Calculated properties

Calculations on the (10-11) surface of alpha-quartz SiO2 [P3121] with r²SCAN yield an E_vac − E_VBM of 8.31 eV. Experiment gives SiO2 (amorphous) an ionisation energy of 9.4 eV.
Calculations on the (001) surface of KYPt2 [Pmmn] with r²SCAN yield an E_vac − E_VBM of 1.97 eV.
Calculations on an Al1 Sb2(010) slab [Cmc2_1] with r2SCAN+rVV10 yield an E_vac − E_VBM of 5.09 eV.
With r²SCAN, we obtain for the (001) surface of Na2W2O7 [Cmce] an E_vac − E_VBM of 7.03 eV.
With r²SCAN, we obtain for a Li2 Mg2 O3(0001) slab [R-3m] an E_vac − E_VBM of 3.52 eV.
Calculations on a Sb1 Se1 Te1(20-1) slab [C2/m] with r2SCAN+rVV10 yield an E_vac − E_VBM of 4.61 eV.
With r²SCAN, we obtain for a Be1 Li2 Se4 Si1(010) slab [Pc] an E_vac − E_VBM of 6.20 eV.
Calculations on a Cs3 Ge4 K3 O1(11-20) slab [P6_3mc] with r²SCAN yield an E_vac − E_VBM of 2.30 eV.
Calculations on the (100) surface of Pb2Ta2O7 [C2/c] with r2SCAN+rVV10 yield an E_vac − E_VBM of 5.08 eV.
Calculations on an Al1 O4 Ta1(001) slab [I4_1/a] with r²SCAN yield an E_vac − E_VBM of 7.74 eV.
With r2SCAN+rVV10, we obtain for a Ga4 In2 S9(110) slab [P-4n2] an E_vac − E_VBM of 6.28 eV.
Calculations on a H10 Mg1 Rb2 Si2 Zn2(110) slab [C2/m] with r²SCAN yield an E_vac − E_VBM of 4.54 eV.
Calculations on a Ga1 S3 Y1(010) slab [Ama2] with r2SCAN+rVV10 yield an E_vac − E_VBM of 7.11 eV.
With r2SCAN+rVV10, we obtain for an Ag1 As1 Ca4 Se2(100) slab [I4/mmm] an E_vac − E_VBM of 4.25 eV.
Calculations on an O3 Sn1 Zr1(0001) slab [R-3] with r²SCAN yield an E_vac − E_VBM of 5.39 eV.
Calculations on the (100) surface of Ag2Te2O7 [Imma] with r²SCAN yield an E_vac − E_VBM of 5.17 eV.
With r2SCAN+D4, we obtain for a B2 O6 Te1(011) slab [P2_1/c] an E_vac − E_VBM of 8.29 eV.
With r²SCAN, we obtain for a CaB2O4-I(001) slab an E_vac − E_VBM of 6.49 eV.
Calculations on an O6 Pa2 Sn1(001) slab [P-1] with r2SCAN+rVV10 yield an E_vac − E_VBM of 5.34 eV.
With r²SCAN, we obtain for the (01-12) surface of CaUO4 [R-3m] an E_vac − E_VBM of 6.80 eV.
Calculations on a Cu1 O6 V2(102) slab [P2_1/c] with r²SCAN yield an E_vac − E_VBM of 8.41 eV.
With r²SCAN, we obtain for a B3 Be1 Ga1 O7(001) slab [Pnna] an E_vac − E_VBM of 6.77 eV.
With r²SCAN, we obtain for a Li1 Sc1 Te2(0001) slab [P-3m1] an E_vac − E_VBM of 3.40 eV.
Calculations on a La3Al5O12 garnet(110) slab with r²SCAN yield an E_vac − E_VBM of 6.07 eV.
With r2SCAN+rVV10, we obtain for the (11-20) surface of CeThO4 [P63mc] an E_vac − E_VBM of 5.74 eV.
Calculations on an O4 Sn1 W1(110) slab [Pbcn] with r2SCAN+rVV10 yield an E_vac − E_VBM of 6.26 eV.
With r²SCAN, we obtain for the (101) surface of Sr-åkermanite (Sr2MgSi2O7) [P-421m] an E_vac − E_VBM of 5.44 eV.
With r²SCAN, we obtain for the (10-10) surface of La3CuSnS7 [P63] an E_vac − E_VBM of 5.71 eV.
Calculations on the (010) surface of PdHf7O16 [Cc] with r²SCAN yield an E_vac − E_VBM of 7.33 eV.
Calculations on the (11-20) surface of Ca6N2Te3 [R-3c] with r2SCAN+rVV10 yield an E_vac − E_VBM of 4.40 eV.
Calculations on a Hf1 O6 Sn2(110) slab [P4_2/mnm] with r²SCAN yield an E_vac − E_VBM of 7.73 eV.
Calculations on an Al1 I1 S1(010) slab [Pca2_1] with r2SCAN+rVV10 yield an E_vac − E_VBM of 6.61 eV.